First-principles data

* Bi1 Ge1 Sb1 Te4, freestanding sheet: PBEsol unit cell dimension a 4.227 Å, b-axis lattice constant 7.328 Å, mean nearest-neighbour (NN) spacing 2.952 Å, thickness d from the bottommost to the topmost atom 11.05 Å, minimum first-shell distance around Te 2.798 Å, d_max from Te to its first coordination shell 3.223 Å